First-principles data

r2SCAN ΔSCF predicts that a metal with a share of the trapped electrons at interstitial H (charge -1; with two electrons trapped on metals) in amorphous indium-zinc oxide (5:1 In:Zn) (remark: not checked against measurements; a learned potential made the glass; most sites may ionize in a larger cell; some sites aren't minima in HSE06; most sites include a lasting rearrangement of the glass; most sites are probably less stable than at charge +1) has a 1-standard-deviation spread of the In 3d XPS chemical shift over the 44 sites at which that atom is indium of 0.20 eV.